Crystal & Symmetry & System & Theory & Remark & Surface formation energy [J m⁻²] \\
\hline
(0 0 1) Nb$_6$Mo$_5$Ge surface & Immm, No. 71 & 20.3 Å film & r²SCAN & - & 2.90 \\
(0 0 1) Rb$_2$GeBr$_2$I$_2$ surface & I4/mmm, No. 139 & 9.1 Å film & r²SCAN & - & 0.08 \\
(10$\bar{1}$0) IrAlF$_6$ surface & R$\bar{3}$, No. 148 & 4.3 Å film & vdW-DF2 & doubtful: it includes the strain energy of another functional's geometry & 0.84 \\
(1 0 0) MnFe$_2$Ni$_3$ surface & P4/nmm, No. 129 & 10.4 Å film & MEAM (force field) & - & 1.98 \\
(0 1 0) Ga$_5$PAs$_3$Sb surface & Cm, No. 8 & 4.0 Å film & GGA-PBEsol & - & 0.54 \\
(0 1 0) BaHOBr surface & Pnma, No. 62 & 10.8 Å film & PBEsol+D3 & doubtful: it includes the strain energy of another functional's geometry & 0.49 \\
ScPt2In & P4/mmm & (110) surface, 17.0 Å film & LDA & doubtful: it includes the strain energy of another functional's geometry & 1.24 \\
(1 0 1) CaCu$_8$As$_4$ surface & I4/m, No. 87 & 7.1 Å film & HSE & doubtful: it includes the strain energy of another functional's geometry & 0.82 \\
(0 1 0) Bi$_3$AsTe$_3$ surface & P2$_1$/m, No. 11 & 4.3 Å film & r²SCAN & doubtful: it includes the strain energy of another functional's geometry & 0.19 \\
(10$\bar{1}$0) ZrNiAl surface & P$\bar{6}$2m, No. 189 & 11.8 Å film & GGA-PBEsol & - & 2.32 \\
FePd4 & I4/m & (110) surface, 12.9 Å film & MACE-MPA-0 (machine-learned potential) & - & 1.73 \\
(0 1 0) baddeleyite-type scandium oxyfluoride surface & - & 7.7 Å film & PET-OMAD-S (machine-learned potential) & - & 2.01 \\
Cu2STe & I-42d & (110) surface, 3.9 Å film & GGA-PBEsol & - & 0.42 \\
(0001) Ni$_3$AuBi$_8$ surface & R$\bar{3}$, No. 148 & 7.5 Å film & MACE-MPA-0 (machine-learned potential) & doubtful: the cells may differ in a second way, such as a distortion that only some of them made, so their differences needn't come from the stated change & 0.55 \\
CoGa2 & Cmcm & (001) surface, 17.2 Å film & HSE & doubtful: it includes the strain energy of another functional's geometry & 1.44 \\
(11$\bar{2}$0) In$_2$Al$_3$P$_5$ surface & R3m, No. 160 & 4.0 Å film & PET-OMAD-S (machine-learned potential) & - & 0.71 \\